[r2SCAN] CaMg2Au2Ga2 (space group R-3m): elastic constant C11 = 153 GPa, elastic constant C12 = 57.1 GPa, elastic constant C13 = 38.7 GPa, elastic constant C33 = 66.9 GPa, elastic constant C44 = 29.9 GPa, elastic constant C14 = -4.5 GPa
[r2SCAN+rVV10] C12H28N6NiO6 (space group P-1): elastic constant C11 = 36.0 GPa, elastic constant C12 = 7.6 GPa, elastic constant C13 = 10.3 GPa, elastic constant C22 = 26.0 GPa, elastic constant C23 = 14.2 GPa, elastic constant C33 = 30.1 GPa
[r2SCAN] CuCo3S8 (space group R-3): elastic constant C15 = 4.0 GPa
[r2SCAN] Ca2LaIn9 (space group P4/mmm): elastic constant C11 = 77.2 GPa, elastic constant C12 = 31.8 GPa, elastic constant C13 = 31.5 GPa, elastic constant C33 = 75.1 GPa, elastic constant C44 = 30.7 GPa, elastic constant C66 = 28.9 GPa
[r2SCAN] Cs2U2W2O13 (space group P-1): elastic constant C24 = -4.2 GPa, elastic constant C25 = -1.9 GPa, elastic constant C26 = -26.1 GPa, elastic constant C34 = 0.0 GPa, elastic constant C35 = -7.8 GPa, elastic constant C36 = -9.1 GPa
[r2SCAN+U] Sn2VF6 (space group C2/c) (remark: elastically unstable): elastic constant C11 = 47.1 GPa, elastic constant C12 = 15.2 GPa, elastic constant C13 = -3.9 GPa, elastic constant C22 = 51.0 GPa, elastic constant C23 = 7.3 GPa, elastic constant C33 = 35.4 GPa
[r2SCAN] Ca2MgGa3 (space group Cm): elastic constant C11 = 99.3 GPa, elastic constant C12 = 23.2 GPa, elastic constant C13 = 21.4 GPa, elastic constant C22 = 96.3 GPa, elastic constant C23 = 40.1 GPa, elastic constant C33 = 70.2 GPa
[r2SCAN] DyRu2P2 (space group I4/mmm): elastic constant C11 = 349 GPa, elastic constant C12 = 136 GPa, elastic constant C13 = 99.4 GPa, elastic constant C33 = 259 GPa, elastic constant C44 = 96.1 GPa, elastic constant C66 = 158 GPa
[r2SCAN] Mn4AuZnN2 (space group Amm2): elastic constant C11 = 226 GPa, elastic constant C12 = 58.2 GPa, elastic constant C13 = 59.2 GPa, elastic constant C22 = 219 GPa, elastic constant C23 = 66.5 GPa, elastic constant C33 = 223 GPa
[r2SCAN] CaTi5O11 (space group Pnma): elastic constant C11 = 283 GPa, elastic constant C12 = 120 GPa, elastic constant C13 = 139 GPa, elastic constant C22 = 275 GPa, elastic constant C23 = 111 GPa, elastic constant C33 = 302 GPa
[r2SCAN+U] MgNb4VO12 (space group P1): elastic constant C11 = 199 GPa, elastic constant C12 = 65.7 GPa, elastic constant C13 = 74.4 GPa, elastic constant C22 = 188 GPa, elastic constant C23 = 98.7 GPa, elastic constant C33 = 169 GPa
[r2SCAN+rVV10] BaGa2Te4 (space group Cccm): elastic constant C44 = 11.6 GPa, elastic constant C55 = 12.9 GPa, elastic constant C66 = 19.2 GPa
[r2SCAN] V6RuSi (space group Pm-3): elastic constant C11 = 382 GPa, elastic constant C12 = 143 GPa, elastic constant C44 = 88.6 GPa
[r2SCAN] LaMgCuSi2 (space group I-4m2): elastic constant C11 = 155 GPa, elastic constant C12 = 50.9 GPa, elastic constant C13 = 55.3 GPa, elastic constant C33 = 138 GPa, elastic constant C44 = 64.7 GPa, elastic constant C66 = 56.3 GPa
[r2SCAN] YSc5Ag4 (space group P4/mmm): elastic constant C11 = 105 GPa, elastic constant C12 = 54.4 GPa, elastic constant C13 = 58.9 GPa, elastic constant C33 = 99.7 GPa, elastic constant C44 = 42.5 GPa, elastic constant C66 = 37.3 GPa
[r2SCAN+rVV10] ordered SrSn0.5Ge0.5Se2 (space group P2/m): elastic constant C44 = 45.2 GPa, elastic constant C55 = 45.2 GPa, elastic constant C66 = 31.6 GPa, elastic constant C15 = -17.6 GPa, elastic constant C25 = 17.8 GPa, elastic constant C35 = 0.1 GPa
[r2SCAN] NiPt5 (space group Cmmm) (remark: elastically unstable): elastic constant C11 = 465 GPa, elastic constant C12 = 182 GPa, elastic constant C13 = 177 GPa, elastic constant C22 = 398 GPa, elastic constant C23 = 96.2 GPa, elastic constant C33 = 411 GPa
[r2SCAN+rVV10] HfNbSe4 (space group C2/m): elastic constant C11 = 48.3 GPa, elastic constant C12 = 9.9 GPa, elastic constant C13 = 28.1 GPa, elastic constant C22 = 137 GPa, elastic constant C23 = 26.1 GPa, elastic constant C33 = 92.5 GPa
[r2SCAN+rVV10] C20H18CdN2O10 (space group P-1): elastic constant C11 = 51.1 GPa, elastic constant C12 = 19.4 GPa, elastic constant C13 = 21.9 GPa, elastic constant C22 = 35.0 GPa, elastic constant C23 = 10.2 GPa, elastic constant C33 = 39.4 GPa
[r2SCAN] Y2FeCu (space group Amm2): elastic constant C11 = 99.6 GPa, elastic constant C12 = 57.3 GPa, elastic constant C13 = 50.6 GPa, elastic constant C22 = 93.0 GPa, elastic constant C23 = 45.2 GPa, elastic constant C33 = 97.8 GPa
[r2SCAN] FeRh3 (space group I4/mmm): elastic constant C11 = 342 GPa, elastic constant C12 = 206 GPa, elastic constant C13 = 182 GPa, elastic constant C33 = 373 GPa, elastic constant C44 = 163 GPa, elastic constant C66 = 164 GPa
[r2SCAN] MgIr4Ga3 (space group P4/mmm): elastic constant C11 = 381 GPa, elastic constant C12 = 150 GPa, elastic constant C13 = 157 GPa, elastic constant C33 = 357 GPa, elastic constant C44 = 113 GPa, elastic constant C66 = 106 GPa
[r2SCAN] Ca3Pd4In4 (space group Immm): elastic constant C44 = 12.9 GPa, elastic constant C55 = 16.4 GPa, elastic constant C66 = 48.5 GPa
[r2SCAN+rVV10] Ag2HgSnSe3S (space group Cm): elastic constant C46 = -0.7 GPa